crystal	system	functional	principal ¹³C hyperfine coupling constant of smallest magnitude [MHz]	principal ¹³C hyperfine coupling constant of intermediate magnitude [MHz]	A(¹³C) principal value (largest in magnitude) [MHz]	core-polarization contribution to the ¹³C isotropic hyperfine coupling constant [MHz]
diamond (carbon)	substitutional molybdenum impurity, charge 0, spin 1, about Td symmetry, nucleus: C with 4 C at 1.50 to 1.56 Å, 2.59 Å from the atom with the most spin, mean of 12 alike	HSE	19.1	19.2	24.1	-0.82